{"compound": "an O vacancy with added S near the interface of amorphous SiO2 on amorphous InGaZnO4", "system": "1.3 Å into the amorphous InGaZnO4 from interface 1", "method": "TASK", "remark": "one site in one model; shallow levels aren't counted; includes a wider rearrangement of the stack", "thermodynamically stable charge state with EF at the valence band maximum of amorphous InGaZnO4 [e]": 4, "equilibrium charge state at EF = EC in a-InGaZnO4 [e]": 0.00}
{"compound": "Al on Ga's site with added F near the interface of amorphous Al2O3 on amorphous InGaZnO4", "system": "0.4 Å into the amorphous InGaZnO4 from interface 1", "method": "HISS", "remark": "one site in one model; shallow levels aren't counted; includes a wider rearrangement of the stack; a charge that is stable in HSE06 wasn't tried in r2SCAN", "thermodynamically stable charge state with EF at the valence band maximum of amorphous InGaZnO4 [e]": 2, "equilibrium charge state at EF = EC in a-InGaZnO4 [e]": -1}